amorphous InGaZnO4 of low density (5.53 g/cm³), O atom (of a hydroxyl; neighbours Ga at 1.93 Å (which has 4 O), In at 2.22 Å (5 O); H at 0.974 Å; 0.97 Å from the defect) at interstitial H (charge -1; as a hydroxyl; nearest metals In at 2.6 Å, Ga at 2.6 Å, Ga at 3.1 Å, In at 3.3 Å and Ga at 3.4 Å) / LAK ΔSCF on r2SCAN geometries (remark: a learned potential made the glass; metals trap two of the electrons, and in HSE06 such forms are almost never as stable as charge +1; without the cell's charged background, about 0.2 eV higher per unit of positive charge) / ΔE_B(O 1s) with respect to the pristine-film O average: 2.23 eV